{"formula": "P63/mmc Ti2AlN(0001) on R-3m Ba2NF(0001)", "xc": "r2SCAN+rVV10 with HSE06 band edges", "remark": "this method failed a lab check: a barrier's change between two metals on one substrate", "n-type barrier height [eV]": 0.514, "p-type barrier height [eV]": 1.32}
{"formula": "Y3MgNi2Rh3", "sg": "I4mm, No. 107", "xc": "r2SCAN", "formation enthalpy [eV atom⁻¹]": -0.48}
{"formula": "Li3Sb (110) [Fm-3m]/RbI (110) [Fm-3m] junction, fit 2", "xc": "r2SCAN+rVV10 with HSE06 band edges", "barrier height for holes going from Li3Sb to RbI [eV]": 3.51, "barrier height for electrons going from RbI to Li3Sb [eV]": -0.0660}
{"formula": "Ho4Pt9Al24", "sg": "P-1, No. 2", "xc": "r2SCAN", "formation enthalpy [eV atom⁻¹]": -0.99}
{"formula": "KMgF3 (100) [Pm-3m] with a Cu (100) [Fm-3m] overlayer", "xc": "r2SCAN+rVV10 with HSE06 band edges", "remark": "this method failed a lab check: a barrier's change between two metals on one substrate", "n-type barrier height [eV]": 4.13, "p-type barrier height [eV]": 5.67}
{"formula": "interface between a-BaO and GaN", "xc": "r2SCAN with hybrid band edges", "remark": "a learned potential made the glass", "valence band offset (barrier for holes from GaN into BaO) [eV]": -0.112}
{"formula": "T2-Ta5SiB2", "sg": "I4/mcm", "case": "(310) surface", "xc": "r2SCAN", "surface energy σ [J/m^2]": 3.29}
{"formula": "In0.25Ga0.75As/AlP on GaAs(001)", "xc": "HSE06 + SOC", "barrier height for electrons going from In0.25Ga0.75As to AlP [eV]": -0.0721, "barrier height for holes going from In0.25Ga0.75As to AlP [eV]": 1.01, "calculated Eg(In0.25Ga0.75As) [eV]": 0.950, "calculated Eg(AlP) [eV]": 1.89}